With r²SCAN, we obtain for CuHg2AlS4 (I-42m) a mean atomic volume of 21.9 Å3/atom. Calculations on BaCaMg (No. 107) with HSE06 yield a lowest zone-center optical phonon frequency (negative if imaginary) of 87.24 cm-1. With PBEsol, we obtain for Cd2Al3InO8 (No. 166) an average high-frequency dielectric constant of 4.163, a mean long-wavelength refractive index of 2.040 and a birefringence (n_e − n_o) of 0.128. With PET-OMat-S (machine-learned potential), we obtain for Cu3Al2NiO6 (No. 12) a polycrystalline transverse sound velocity of 3.886 km/s and a Debye temperature from elastic constants of 588.4 K. Calculations on Ir2PtNi (No. 119) (+1.5% (001) biaxial strain) with vdW-DF-cx yield a mean atomic volume of 13.7 Å3/atom. Calculations on C2HgN2Se2 (P21/c) with BEEF-vdW yield a mean atomic volume of 25.4 Å3/atom. Calculations on K3Sc3Se2STe3 (Cm) (+1.6% uniaxial strain along [100]) with HSE06 yield a calculated bandgap of 1.65 eV. With r²SCAN, we obtain for Ag2AlF5 (No. 71) a formation enthalpy of -2.55 eV per atom. Calculations on NbNi6Cd (No. 123) with HSE06 yield a mean atomic volume of 12.2 Å3/atom. Calculations on In4N2PSb (No. 156) (-1% (0001) biaxial strain) with CHGNet 0.3.0 (machine-learned potential) (remark: doubtful: it relaxed to a cell whose proportions differ from the given one's by over 8%) yield a lowest zone-center optical phonon frequency (negative if imaginary) of 21.73 cm-1. With r²SCAN, we obtain for Ga3Al2Bi3Sb2 (C2) (+2.4% biaxial strain in the (001) plane, other dimensions held) (remark: without LO-TO splitting) a highest Γ-point phonon frequency of 279 cm-1. Calculations on thallic phosphate (No. 82) with HSE06 (remark: doubtful: it relaxed to a cell whose proportions differ from the given one's by over 8%; without LO-TO splitting) yield a highest Γ-point phonon frequency of 1019 cm-1.